The band of the O-C stretch of CH3 bonded to O (mixed with the skeletal bend at Hf bonded to five O; the 3rd highest in wavenumber of 3 such; one mode per cell) at the reacting site after the step O-H* + Hf(OMe)4 → O-Hf(OMe)3* + MeOH on OH-terminated α-cristobalite SiO₂(101) with 4.9 single Si-OH groups per nm² (cell area 1.6 nm²) was studied in rev-vdW-DF2 (remark: the product may have lower forms), where its mean length of the stretching bonds equals 1.431 Å.
Within PBEsol, the band of the Ge-H stretch of GeH2 bonded to two Si (the lower in wavenumber of 2 such; one mode per cell) at the reacting site before the step H* + H* → H2(g) (with both atoms from the first of two neighbouring top atoms that aren't dimerised (SiH-H and GeH-H); each site atom also has an outer H) on Si(001)-(2×1):H surface (cell area 2.4 nm²) is found to have a mean length of the stretching bonds of 1.549 Å.